Relaxed structures from a DFT study of interstitial Au at the perfect 60° dislocation in Si (Fd-3m)

They can include metastable forms and reference structures, such as a clean host or a free molecule. Learned potentials proposed many of the starting structures, and made any amorphous part.

The defect in the dipole's cell (AuSi576, net moment 1 μB), relaxed in r2SCAN:
577
Lattice="18.2425 -18.9558 -1.0481 21.6862 18.9558 0.6063 0 0 15.3992" pbc="T T T"
Si 23.824 -0.399 -0.196
Si 25.966 0.443 -0.226
Si 17.627 -2.759 -0.062
Si 19.829 -16.197 0.012
Si 22.113 -15.399 0.024
Si 22.262 -5.923 0.049
Si 15.478 -3.596 0.006
Si 22.104 -3.558 -0.034
Si 24.311 -2.737 -0.013
Si 15.488 -15.429 0.069
Si 15.64 -13.078 0.136
Si 22.277 -13.031 0.072
Si 24.551 -12.268 0.112
Si 17.846 -12.247 0.089
Si 17.893 -9.888 0.107
Si 24.597 -9.873 0.109
Si 20.103 -9.083 0.082
Si 13.502 -6.831 0.145
Si 20.051 -6.72 0.05
Si 26.846 -6.647 0.123
Si 15.643 -5.948 0.087
Si 29.099 -3.307 0.145
Si 11.301 -3.178 0.142
Si 13.543 -9.149 0.175
Si 26.853 -9.073 0.168
Si 29.1 -5.759 0.187
Si 11.343 -9.878 0.342
Si 10.894 -0.93 0.33
Si 31.547 -2.63 0.355
Si 32.242 -0.319 0.447
Si 9.13 -6.141 0.481
Si 38.816 -0.424 0.523
Si 34.517 0.402 0.523
Si 6.915 -6.78 0.603
Si 9.146 -3.855 0.587
Si 34.955 2.737 0.732
Si 4.994 -2.745 0.756
Si 30.798 3.845 0.894
Si 33.028 6.772 0.88
Si 5.438 -0.409 0.97
Si 7.712 0.311 1.039
Si 1.16 0.415 0.98
Si 30.813 6.131 0.999
Si 29.055 0.91 1.132
Si 8.402 2.621 1.133
Si 28.598 9.87 1.139
Si 28.643 3.159 1.318
Si 10.844 3.29 1.341
Si 10.843 5.744 1.296
Si 26.436 6.824 1.324
Si 13.092 9.056 1.318
Si 26.398 9.142 1.301
Si 24.305 13.071 1.347
Si 17.677 5.914 1.429
Si 24.295 5.94 1.384
Si 13.097 6.632 1.361
Si 19.888 6.713 1.425
Si 19.838 9.076 1.398
Si 15.347 9.86 1.376
Si 22.048 9.883 1.37
Si 22.098 12.242 1.393
Si 15.397 12.254 1.376
Si 17.671 13.02 1.416
Si 24.461 15.422 1.418
Si 15.622 2.727 1.492
Si 22.305 2.751 1.531
Si 17.829 3.549 1.509
Si 24.454 3.586 1.457
Si 17.847 15.388 1.472
Si 20.13 16.19 1.481
Si 13.975 -0.456 1.672
Si 20.537 -0.411 1.718
Si 27.186 -0.292 1.727
Si 16.112 0.39 1.658
Si 22.713 0.409 1.719
Si 18.761 -15.396 1.948
Si 18.756 -3.567 1.879
Si 25.545 -3.495 1.943
Si 14.377 -2.806 1.926
Si 20.939 -2.758 1.867
Si 16.525 -16.235 1.973
Si 18.932 -13.036 2.004
Si 21.171 -12.235 1.998
Si 21.222 -9.868 2.007
Si 16.797 -9.096 2.037
Si 23.46 -9.078 2.023
Si 16.74 -6.743 2.012
Si 23.422 -6.698 1.985
Si 18.924 -5.927 1.967
Si 25.656 -5.88 2.023
Si 12.366 -3.906 2.046
Si 27.786 -2.605 1.998
Si 14.578 -12.26 2.069
Si 14.614 -9.924 2.096
Si 27.977 -9.919 2.112
Si 30.233 -6.619 2.137
Si 12.438 -6.188 2.123
Si 32.522 -5.879 2.246
Si 10.239 -9.161 2.305
Si 32.644 -3.492 2.288
Si 31.173 0.713 2.264
Si 10.232 -6.861 2.367
Si 34.993 -2.759 2.351
Si 35.509 -0.429 2.445
Si 8.128 -2.95 2.547
Si 37.778 0.383 2.459
Si 5.868 -5.961 2.552
Si 5.942 -3.635 2.649
Si 33.958 3.616 2.673
Si 10.849 -0.898 2.775
Si 31.754 2.938 2.761
Si 34.058 5.946 2.776
Si 2.198 -0.396 2.905
Si 4.485 0.407 2.941
Si 8.571 -0.668 2.959
Si 4.957 2.745 2.997
Si 29.718 6.831 2.973
Si 29.7 9.133 3.035
Si 7.303 3.467 3.061
Si 7.423 5.858 3.094
Si 27.548 6.058 3.227
Si 9.711 6.601 3.198
Si 11.966 9.903 3.222
Si 25.31 9.939 3.221
Si 12.151 2.625 3.321
Si 27.638 3.735 3.34
Si 14.288 5.876 3.306
Si 16.522 6.692 3.343
Si 23.188 6.737 3.305
Si 16.485 9.071 3.309
Si 23.137 9.089 3.287
Si 18.724 9.861 3.324
Si 18.777 12.229 3.338
Si 25.347 12.264 3.257
Si 21.018 13.031 3.332
Si 25.554 2.803 3.397
Si 14.397 3.494 3.382
Si 21.171 3.563 3.435
Si 21.006 5.922 3.355
Si 21.197 15.391 3.395
Si 23.44 16.222 3.374
Si 12.691 0.306 3.501
Si 18.99 2.751 3.454
Si 17.218 -0.423 3.624
Si 19.379 0.403 3.612
Si 26.084 0.491 3.649
Si 23.918 -0.387 3.666
Si 22.109 -3.552 3.813
Si 17.635 -2.765 3.794
Si 24.323 -2.735 3.835
Si 19.823 -16.195 3.863
Si 15.468 -15.43 3.905
Si 22.106 -15.392 3.873
Si 22.274 -13.026 3.921
Si 17.842 -12.25 3.937
Si 20.103 -9.083 3.93
Si 20.052 -6.718 3.897
Si 15.642 -5.955 3.942
Si 22.264 -5.919 3.896
Si 15.489 -3.601 3.851
Si 11.224 -2.998 3.856
Si 15.632 -13.076 3.974
Si 24.548 -12.264 3.959
Si 17.891 -9.889 3.955
Si 24.595 -9.871 3.957
Si 26.851 -9.073 4.016
Si 13.515 -6.871 4.05
Si 26.841 -6.647 3.971
Si 29.092 -5.76 4.031
Si 29.081 -3.308 3.98
Si 13.546 -9.182 4.054
Si 11.34 -9.903 4.197
Si 31.508 -2.638 4.193
Si 32.065 -0.302 4.206
Si 9.14 -6.096 4.319
Si 34.408 0.41 4.331
Si 6.926 -6.756 4.445
Si 9.139 -3.797 4.412
Si 38.806 -0.428 4.374
Si 5.021 -2.746 4.622
Si 34.925 2.736 4.564
Si 33.017 6.745 4.737
Si 1.136 0.42 4.822
Si 30.804 3.788 4.767
Si 5.543 -0.421 4.86
Si 30.803 6.086 4.86
Si 7.886 0.29 4.976
Si 8.437 2.627 4.994
Si 28.603 9.891 4.984
Si 26.426 6.861 5.122
Si 26.397 9.171 5.123
Si 10.86 3.299 5.2
Si 10.85 5.75 5.15
Si 24.293 5.957 5.224
Si 13.1 6.637 5.21
Si 13.091 9.062 5.166
Si 15.347 9.862 5.225
Si 22.05 9.881 5.223
Si 22.101 12.241 5.247
Si 15.395 12.255 5.226
Si 24.312 13.065 5.209
Si 15.612 2.725 5.34
Si 28.708 3 5.287
Si 24.439 3.608 5.302
Si 17.675 5.91 5.281
Si 19.887 6.709 5.279
Si 19.838 9.074 5.25
Si 17.669 13.019 5.265
Si 17.837 15.385 5.318
Si 24.479 15.419 5.283
Si 20.12 16.187 5.327
Si 22.297 2.761 5.371
Si 17.826 3.542 5.36
Si 13.844 -0.502 5.496
Si 20.54 -0.411 5.544
Si 16.01 0.377 5.494
Si 22.698 0.416 5.528
Si 27.225 -0.32 5.637
Si 18.761 -3.57 5.732
Si 20.943 -2.757 5.716
Si 16.504 -16.231 5.817
Si 18.749 -15.4 5.798
Si 21.166 -12.239 5.849
Si 23.417 -6.703 5.836
Si 18.931 -5.928 5.818
Si 12.294 -3.738 5.81
Si 25.536 -3.505 5.797
Si 14.38 -2.81 5.763
Si 18.926 -13.04 5.854
Si 14.594 -12.277 5.924
Si 21.218 -9.87 5.857
Si 16.802 -9.095 5.888
Si 23.457 -9.083 5.874
Si 16.748 -6.74 5.863
Si 12.389 -6.063 5.939
Si 25.651 -5.888 5.876
Si 27.78 -2.635 5.853
Si 14.63 -9.95 5.956
Si 27.976 -9.914 5.961
Si 30.23 -6.612 5.984
Si 10.242 -9.146 6.146
Si 32.519 -5.87 6.091
Si 32.639 -3.479 6.129
Si 10.224 -6.842 6.206
Si 34.986 -2.754 6.195
Si 31.358 0.653 6.219
Si 35.454 -0.416 6.26
Si 37.747 0.388 6.293
Si 29.073 0.892 6.325
Si 5.885 -5.957 6.407
Si 8.19 -2.95 6.421
Si 5.987 -3.627 6.513
Si 33.996 3.621 6.537
Si 31.808 2.932 6.632
Si 34.073 5.948 6.631
Si 2.176 -0.392 6.729
Si 4.445 0.419 6.747
Si 4.956 2.75 6.837
Si 29.711 6.846 6.814
Si 8.774 -0.726 6.917
Si 7.303 3.482 6.901
Si 7.421 5.869 6.939
Si 29.704 9.147 6.877
Si 27.504 6.175 7.049
Si 9.71 6.608 7.046
Si 27.572 3.892 7.111
Si 23.144 9.088 7.141
Si 11.965 9.908 7.071
Si 25.329 9.912 7.082
Si 25.366 12.249 7.114
Si 12.154 2.594 7.18
Si 25.545 2.82 7.221
Si 14.394 3.484 7.235
Si 14.285 5.87 7.156
Si 21.015 5.919 7.207
Si 16.518 6.689 7.193
Si 23.199 6.736 7.16
Si 16.482 9.069 7.158
Si 18.72 9.86 7.174
Si 18.773 12.227 7.187
Si 21.012 13.028 7.18
Si 21.186 15.388 7.239
Si 23.423 16.227 7.214
Si 18.995 2.75 7.305
Si 21.179 3.559 7.289
Si 17.22 -0.418 7.442
Si 12.754 0.28 7.424
Si 19.395 0.402 7.446
Si 25.918 0.478 7.435
Si 23.798 -0.394 7.491
Si 17.628 -2.76 7.637
Si 19.827 -16.198 7.709
Si 22.112 -15.399 7.722
Si 22.262 -5.921 7.748
Si 15.479 -3.596 7.706
Si 22.106 -3.555 7.664
Si 24.312 -2.726 7.683
Si 15.477 -15.431 7.771
Si 15.636 -13.081 7.836
Si 22.277 -13.031 7.771
Si 24.55 -12.268 7.811
Si 17.843 -12.249 7.789
Si 17.891 -9.889 7.807
Si 24.596 -9.873 7.808
Si 20.103 -9.083 7.782
Si 13.502 -6.833 7.845
Si 20.051 -6.72 7.75
Si 26.842 -6.646 7.823
Si 15.643 -5.949 7.786
Si 29.092 -3.31 7.832
Si 11.302 -3.179 7.842
Si 13.542 -9.151 7.875
Si 26.851 -9.072 7.868
Si 29.094 -5.76 7.885
Si 11.343 -9.882 8.043
Si 10.896 -0.931 8.03
Si 31.533 -2.641 8.058
Si 32.208 -0.334 8.144
Si 9.13 -6.142 8.181
Si 38.805 -0.423 8.21
Si 34.488 0.401 8.229
Si 6.916 -6.783 8.303
Si 9.147 -3.856 8.287
Si 34.94 2.734 8.434
Si 4.994 -2.745 8.455
Si 30.796 3.836 8.595
Si 33.028 6.767 8.581
Si 5.439 -0.409 8.668
Si 7.714 0.311 8.738
Si 1.154 0.415 8.671
Si 30.814 6.123 8.701
Si 28.99 0.938 8.753
Si 8.403 2.621 8.833
Si 28.599 9.868 8.838
Si 28.636 3.179 9.027
Si 10.844 3.291 9.04
Si 10.844 5.745 8.995
Si 26.44 6.817 9.028
Si 13.09 9.06 9.013
Si 26.4 9.136 9.003
Si 24.305 13.07 9.047
Si 17.678 5.914 9.129
Si 24.295 5.942 9.085
Si 13.097 6.634 9.057
Si 19.889 6.712 9.125
Si 19.838 9.075 9.098
Si 15.345 9.864 9.073
Si 22.049 9.881 9.072
Si 22.099 12.24 9.093
Si 15.393 12.259 9.073
Si 17.667 13.024 9.113
Si 24.461 15.421 9.117
Si 15.623 2.726 9.192
Si 22.306 2.753 9.23
Si 17.831 3.549 9.209
Si 24.455 3.591 9.155
Si 17.836 15.392 9.165
Si 20.123 16.191 9.175
Si 13.977 -0.457 9.373
Si 20.536 -0.41 9.419
Si 27.115 -0.267 9.377
Si 16.115 0.389 9.359
Si 22.71 0.411 9.42
Si 18.763 -15.395 9.645
Si 18.757 -3.567 9.578
Si 14.378 -2.807 9.626
Si 20.94 -2.757 9.566
Si 16.528 -16.234 9.669
Si 18.933 -13.035 9.702
Si 21.172 -12.235 9.696
Si 21.223 -9.867 9.706
Si 16.795 -9.099 9.737
Si 23.46 -9.077 9.723
Si 16.739 -6.744 9.712
Si 23.423 -6.696 9.686
Si 18.923 -5.927 9.667
Si 25.658 -5.881 9.728
Si 12.367 -3.907 9.746
Si 25.527 -3.493 9.65
Si 27.77 -2.597 9.673
Si 14.573 -12.267 9.77
Si 14.611 -9.928 9.796
Si 27.976 -9.921 9.811
Si 30.235 -6.625 9.832
Si 12.438 -6.189 9.822
Si 32.522 -5.879 9.947
Si 10.238 -9.163 10.005
Si 32.647 -3.493 9.989
Si 31.169 0.686 9.995
Si 10.232 -6.863 10.066
Si 34.993 -2.755 10.05
Si 35.519 -0.425 10.137
Si 8.128 -2.95 10.247
Si 37.784 0.384 10.152
Si 5.867 -5.962 10.251
Si 5.941 -3.635 10.348
Si 33.94 3.597 10.382
Si 10.849 -0.898 10.475
Si 31.721 2.935 10.485
Si 34.051 5.933 10.478
Si 2.195 -0.396 10.598
Si 4.483 0.407 10.636
Si 8.571 -0.668 10.658
Si 4.956 2.744 10.694
Si 29.717 6.827 10.673
Si 29.699 9.131 10.734
Au 29.434 -0.906 10.834
Si 7.302 3.466 10.759
Si 7.422 5.858 10.793
Si 27.551 6.047 10.935
Si 9.711 6.6 10.897
Si 11.965 9.9 10.92
Si 25.311 9.937 10.921
Si 12.151 2.626 11.02
Si 14.288 5.878 11.004
Si 16.522 6.693 11.041
Si 23.191 6.731 11.01
Si 16.484 9.073 11.007
Si 23.138 9.085 10.99
Si 18.723 9.862 11.023
Si 18.776 12.23 11.035
Si 25.347 12.263 10.957
Si 21.016 13.032 11.029
Si 25.55 2.801 11.098
Si 14.397 3.495 11.081
Si 21.174 3.562 11.137
Si 27.641 3.72 11.062
Si 21.007 5.92 11.056
Si 21.194 15.392 11.089
Si 23.437 16.223 11.071
Si 12.692 0.307 11.201
Si 18.992 2.75 11.155
Si 17.222 -0.422 11.326
Si 19.384 0.403 11.316
Si 26.078 0.494 11.348
Si 23.913 -0.385 11.37
Si 22.106 -3.551 11.514
Si 17.636 -2.765 11.494
Si 24.318 -2.731 11.544
Si 19.825 -16.195 11.56
Si 15.486 -15.416 11.603
Si 22.107 -15.393 11.571
Si 22.274 -13.028 11.62
Si 17.849 -12.244 11.636
Si 20.105 -9.08 11.629
Si 20.053 -6.716 11.596
Si 15.643 -5.955 11.641
Si 22.266 -5.918 11.597
Si 15.49 -3.601 11.551
Si 11.224 -2.998 11.556
Si 15.641 -13.067 11.674
Si 24.546 -12.267 11.659
Si 17.894 -9.885 11.655
Si 24.593 -9.875 11.656
Si 26.849 -9.079 11.716
Si 13.515 -6.872 11.749
Si 26.838 -6.658 11.673
Si 29.097 -5.8 11.736
Si 29.097 -3.32 11.717
Si 13.546 -9.182 11.754
Si 11.34 -9.904 11.897
Si 31.557 -2.63 11.915
Si 32.184 -0.297 11.933
Si 9.139 -6.096 12.018
Si 6.925 -6.755 12.144
Si 9.138 -3.797 12.111
Si 38.814 -0.429 12.067
Si 34.494 0.432 12.056
Si 5.019 -2.746 12.321
Si 34.952 2.753 12.27
Si 33.017 6.743 12.438
Si 1.14 0.42 12.517
Si 30.792 3.794 12.488
Si 5.54 -0.421 12.559
Si 30.801 6.092 12.564
Si 7.883 0.291 12.675
Si 8.436 2.627 12.693
Si 28.602 9.892 12.682
Si 10.85 5.749 12.849
Si 26.426 6.859 12.824
Si 26.396 9.17 12.823
Si 10.859 3.299 12.899
Si 24.296 5.946 12.93
Si 13.1 6.637 12.909
Si 13.092 9.062 12.866
Si 19.838 9.074 12.949
Si 15.347 9.861 12.925
Si 22.05 9.881 12.923
Si 22.1 12.241 12.945
Si 15.397 12.254 12.926
Si 24.31 13.067 12.907
Si 15.612 2.726 13.039
Si 28.711 2.976 13.015
Si 24.446 3.592 13.015
Si 17.674 5.91 12.98
Si 19.887 6.709 12.978
Si 17.67 13.019 12.963
Si 17.841 15.384 13.015
Si 24.476 15.421 12.98
Si 20.123 16.187 13.024
Si 22.299 2.757 13.075
Si 17.827 3.543 13.059
Si 13.844 -0.502 13.195
Si 16.01 0.378 13.194
Si 22.709 0.414 13.241
Si 20.548 -0.411 13.251
Si 27.263 -0.323 13.339
Si 18.761 -3.569 13.433
Si 20.942 -2.758 13.418
Si 16.516 -16.229 13.515
Si 18.757 -15.399 13.497
Si 21.169 -12.239 13.549
Si 23.418 -6.704 13.536
Si 18.932 -5.927 13.518
Si 12.294 -3.738 13.509
Si 25.535 -3.511 13.501
Si 14.38 -2.81 13.463
Si 18.929 -13.039 13.553
Si 14.599 -12.272 13.624
Si 21.219 -9.87 13.557
Si 16.804 -9.093 13.588
Si 23.458 -9.084 13.573
Si 16.749 -6.739 13.562
Si 12.389 -6.063 13.638
Si 25.653 -5.892 13.576
Si 27.78 -2.648 13.573
Si 14.633 -9.947 13.656
Si 27.978 -9.916 13.661
Si 30.24 -6.623 13.693
Si 10.242 -9.144 13.845
Si 32.527 -5.875 13.795
Si 32.67 -3.485 13.846
Si 10.223 -6.841 13.905
Si 35.01 -2.753 13.902
Si 31.401 0.659 13.917
Si 35.508 -0.42 13.975
Si 37.781 0.386 13.999
Si 5.884 -5.956 14.106
Si 8.189 -2.95 14.12
Si 29.113 0.87 14.076
Si 5.985 -3.626 14.212
Si 34.009 3.629 14.238
Si 31.823 2.941 14.338
Si 34.078 5.954 14.332
Si 2.175 -0.391 14.429
Si 4.444 0.419 14.447
Si 4.955 2.75 14.536
Si 29.707 6.853 14.516
Si 8.771 -0.725 14.616
Si 7.302 3.482 14.6
Si 7.421 5.868 14.638
Si 29.702 9.153 14.576
Si 27.503 6.173 14.75
Si 9.711 6.606 14.746
Si 27.57 3.89 14.82
Si 23.143 9.088 14.84
Si 11.97 9.901 14.775
Si 25.327 9.916 14.78
Si 25.364 12.252 14.812
Si 12.153 2.594 14.879
Si 25.557 2.794 14.938
Si 14.393 3.485 14.934
Si 14.284 5.87 14.856
Si 21.014 5.919 14.907
Si 16.518 6.688 14.892
Si 23.199 6.735 14.86
Si 16.482 9.068 14.858
Si 18.72 9.86 14.873
Si 18.774 12.227 14.886
Si 21.012 13.03 14.879
Si 21.187 15.39 14.938
Si 23.423 16.227 14.914
Si 18.994 2.75 15.005
Si 21.177 3.559 14.99
Si 17.219 -0.418 15.142
Si 12.753 0.28 15.123
Si 19.394 0.402 15.146
